First-principles data

DFT (r2SCAN) run on CsBiO₂ in #15 finished: magnetic moment = 0.00 μB per atom
DFT (r2SCAN) run on Y₃ZnIn₂ in #123 finished: magnetic moment = 0.00 μB per atom
DFT (r2SCAN) run on MgMo₃S₄ in #1 finished: magnetic moment = 0.00 μB per atom
DFT (r2SCAN) run on MnCo₂ in #164 finished: magnetic moment = 2.41 μB per atom
DFT (r2SCAN) run on MnFeGa in #156 finished: magnetic moment = 1.99 μB per atom
DFT (r2SCAN) run on Ag₂O₃ in #43 finished: magnetic moment = 0.00 μB per atom
DFT (r2SCAN) run on AlTi₂V₂N₃ in #194 finished: magnetic moment = 0.00 μB per atom
DFT (r2SCAN) run on CaCu₆As₄ in #139 finished: magnetic moment = 0.00 μB per atom
r²SCAN+rVV10 run on ZnTe in #181 finished: magnetic moment = 0.00 μB per atom
DFT (r2SCAN) run on NbMo in #221 finished: magnetic moment = 0.00 μB per atom
DFT (r2SCAN) run on alumotantite (AlTaO₄) finished: magnetic moment = 0.00 μB per atom
r²SCAN+rVV10 run on NaTlS3 in Cmc21 finished: magnetic moment = 0.00 μB per atom
DFT (r2SCAN) run on La2Mn2O3Se2 in I4/mmm finished: magnetic moment = 0.00 μB per atom
r²SCAN+rVV10 run on SrSiN₂ in #14 finished: magnetic moment = 0.00 μB per atom
DFT (r2SCAN) run on orthorhombic Ca₂Si finished: magnetic moment = 0.00 μB per atom
DFT (r2SCAN) run on TlY₄S₃ in #194 finished: magnetic moment = 0.00 μB per atom
DFT (r2SCAN) run on Sc₃MgCo₂ in #166 finished: magnetic moment = 0.00 μB per atom
DFT (r2SCAN) run on PdCr₂O₆ in #58 finished: magnetic moment = 0.00 μB per atom
DFT (r2SCAN) run on double perovskite Sr₂CaTeO₆ finished: magnetic moment = 0.00 μB per atom
r²SCAN+U run on TiV₁₅O₂₄ in #1 (remark: the magnetic order is undecided) finished: magnetic moment = 0.12 μB per atom
DFT (r2SCAN) run on MnAu₇ in #139 (remark: the magnetic order is undecided) finished: magnetic moment = 0.56 μB per atom
DFT (r2SCAN) run on ThHg2Sn in I4/mmm finished: magnetic moment = 0.00 μB per atom
DFT (PBEsol) run on La₁₆Al₁₃ in #189 finished: magnetic moment = 0.00 μB per atom
DFT (r2SCAN) run on LaPt₆B₂ in #166 finished: magnetic moment = 0.00 μB per atom
DFT (r2SCAN) run on ZrTi3As4 in P3m1 finished: magnetic moment = 0.00 μB per atom
DFT (r2SCAN) run on Sc₆Ni₂Ru in #140 (remark: the magnetic order is undecided) finished: magnetic moment = 0.00 μB per atom
DFT (r2SCAN) run on La₃Re₂O₁₀ in #12 (remark: the magnetic order is undecided) finished: magnetic moment = 0.00 μB per atom
r²SCAN+rVV10 run on scheelite-type CaSeO₄ finished: magnetic moment = 0.00 μB per atom
DFT (r2SCAN) run on CaSb₄Te₇ in #164 finished: magnetic moment = 0.00 μB per atom
DFT (r2SCAN) run on BaSn2Br6 in P-31m finished: magnetic moment = 0.00 μB per atom
DFT (r2SCAN) run on painite (CaAl₉ZrO₁₅(BO₃)) finished: magnetic moment = 0.00 μB per atom
DFT (r2SCAN) run on NbFeB in #63 finished: magnetic moment = 0.73 μB per atom